Computed values

Formula; Symmetry; Method; Heat of formation [eV/atom]
Sc-Ni-Ga compound Sc₅Ni₄Ga; P4/mmm; DFT-r2SCAN; -0.51
Sc4Ta2Ga3N3; C2/c; DFT-r2SCAN; -1.22
lithium thallium fluoride (Li₄TlF₇); F4̄3m; DFT-r2SCAN; -2.77
Mn-Pt compound MnPt₅; C2/m; DFT-r2SCAN; -0.32